| compound | space group | functional | average of the 4 shortest interatomic distances from the P site [Å] |
|---|---|---|---|
| monoclinic Ga2In2P3Sb | Pm, monoclinic | DFT (PBEsol) | 2.463 |
| monoclinic AlGaIn3P5 | Cm, monoclinic | DFT (PBE) | 2.502 |
| In2GaAlP4 | Pm | DFT (PBEsol) | 2.452 |
| monoclinic ordered Ga0.75Al0.25P | Cm, monoclinic | DFT (PBEsol) | 2.359 |
| In3Al2P4Sb | Cm | DFT (PBEsol) | 2.500 |
| monoclinic ordered Ga0.25Al0.75P | Cc, monoclinic | r2SCAN meta-GGA | 2.368 |
| monoclinic GaIn4PSb4 | Cm, monoclinic | r2SCAN meta-GGA | 2.561 |
| thortveitite-type zinc pyrophosphate | - | DFT (PBE) | 1.553 |
| Ba3Pb3P4S16 | C2/m | DFT (PBEsol) | 2.048 |
| monoclinic Al2Ga2N3P | Pm, monoclinic | DFT (PBEsol) | 2.243 |
| monoclinic Ca2Mg4PBi3 | Cm, monoclinic | DFT (PBE) | 2.692 |
| In6Al2N7P | Cm | DFT (PBE) | 2.440 |